Calculated properties

1. interstitial H near the interface of amorphous Al2O3 on amorphous SiO2, 4.9 Å into the amorphous Al2O3 from interface 2, bonded to 1 O at charge +1, bonded to 2 Al at charge -1: HSE06 hybrid DFT (remark: one site in one model; shallow levels aren't counted; includes a wider rearrangement of the stack) most stable defect charge state with the Fermi energy at the amorphous Al2O3 valence-band edge 1 e, most stable charge state when EF lies at the CBM of a-Al2O3 -1 e